DFT results

PBEsol gives Si self-diffusion along the Σ5 (310)[001] symmetric tilt grain boundary in diamond-cubic Si (net charge 0 e) (remark: not checked against measurements) a formation energy of the Si self-interstitial atom (SIA) of 2.22 eV.